First-principles data

## pristine Cu(111), ordered monolayer of the sulfonic acid C10H5F17O3S (R-SO3H → RSO3* + ½ H2, R = 1H,1H,2H,2H-perfluorodecyl)
optB88-vdW on rev-vdW-DF2 geometries results
remark: this kind of calculation missed its lab check
packing density with the lowest energy per molecule among 2.6, 3.04 and 3.64: 3.64 molecules/nm²

## unmodified HfO2(-111) in the monoclinic phase, ordered monolayer of the phosphonic acid C2H7O3P (R-PO(OH)2 → RPO3H* + H*, R = ethyl, H* on a surface anion)
r²SCAN+rVV10 on rev-vdW-DF2 geometries results
remark: this kind of calculation missed its lab check; at one density or more, a proton has passed between the heads, so the equation gives their average form; at one density or more, protons moved, so the layer isn't quite the equation's product
grafting density that minimizes the energy per molecule (candidates 2.29 and 4.58): 2.29 molecules/nm²